Calculated properties

With DD-r²SCANH with spin-orbit coupling, we obtain for SrZn2P2 (strontium zinc phosphide) in P-3m1, no. 164 a difference between the lowest direct and fundamental band gaps (E_dir − Eg) in DD-r2SCANH of 0.25 eV. With DD-r²SCANH with spin-orbit coupling, we obtain for Na2AgSbS3 in P21/m, no. 11 a difference between the lowest direct and fundamental band gaps (E_dir − Eg) in DD-r2SCANH of 0.14 eV. With DD-r²SCANH with spin-orbit coupling, we obtain for ZrGeO4 in I41/a, no. 88 a difference between the lowest direct and fundamental band gaps (E_dir − Eg) in DD-r2SCANH of 0.17 eV. Calculations on K2O (potassium oxide) in P-62m, no. 189 with DD-r²SCANH yield a difference between the lowest direct and fundamental band gaps (E_dir − Eg) in DD-r2SCANH of 0.00 eV. With DD-r²SCANH with spin-orbit coupling, we obtain for CsRbO (cesium rubidium oxide) in R3m, no. 160 a difference between the lowest direct and fundamental band gaps (E_dir − Eg) in DD-r2SCANH of 0.59 eV. Calculations on As2Te2S in P21/c, no. 14 with DD-r²SCANH with spin-orbit coupling yield a difference between the lowest direct and fundamental band gaps (E_dir − Eg) in DD-r2SCANH of 0.07 eV. With DD-r²SCANH with spin-orbit coupling, we obtain for BaZnB2O5 in C2 a difference between the lowest direct and fundamental band gaps (E_dir − Eg) in DD-r2SCANH of 0.46 eV. Calculations on CaLa2SnO6 (calcium lanthanum tin oxide) in P21/c, no. 14 with DD-r²SCANH with spin-orbit coupling yield a difference between the lowest direct and fundamental band gaps (E_dir − Eg) in DD-r2SCANH of 0.24 eV. With DD-r²SCANH, we obtain for Ca3Ti2O7 (calcium titanium oxide) in Cmc21, no. 36 a difference between the lowest direct and fundamental band gaps (E_dir − Eg) in DD-r2SCANH of 0.05 eV. Calculations on HoO(IO3) in Pca21 with DD-r²SCANH (remark: 4f levels left out) yield a difference between the lowest direct and fundamental band gaps (E_dir − Eg) in DD-r2SCANH of 0.18 eV. Calculations on Ba2CaMoO6 (barium calcium molybdenum oxide) in Fm-3m, no. 225 with DD-r²SCANH with spin-orbit coupling yield a difference between the lowest direct and fundamental band gaps (E_dir − Eg) in DD-r2SCANH of 0.06 eV. Calculations on Li2CN2 in R-3m, no. 166 with DD-r²SCANH yield a difference between the lowest direct and fundamental band gaps (E_dir − Eg) in DD-r2SCANH of 0.34 eV.